Calculated properties

## ordered ZnS₀.₅Te₀.₅ in I-42d, tetragonal
DFT-PBEsol results
Debye temperature Θ_D from the average sound velocity: 274.3 K

## FeGa₃La₄O₁₂ in P-1, triclinic
hybrid DFT (HSE06) results
Debye temperature Θ_D from the average sound velocity: 514.1 K

## RuTaHf₂ in P4/mmm, tetragonal
DFT (r2SCAN) results
Debye temperature Θ_D from the average sound velocity: 301.8 K

## GaFe in Pm-3m, cubic
rev-vdW-DF2 results
Debye temperature Θ_D from the average sound velocity: 452.0 K

## ordered Cd₀.₅Hg₀.₅Se in P4/mmm, tetragonal
DFT-PBEsol results
Debye temperature Θ_D from the average sound velocity: 208.1 K

## MgCd2Sc6Al3 in C2/m
DFT-PBEsol results
Debye temperature Θ_D from the average sound velocity: 380.9 K

## ordered Al₀.₆Ga₀.₄P₀.₄As₀.₆ in Cm, monoclinic
SevenNet-0 (machine-learned potential) results
Debye temperature Θ_D from the average sound velocity: 354.5 K

## MgRaAsH in P3m1, trigonal
DFT-PBEsol results
Debye temperature Θ_D from the average sound velocity: 245.8 K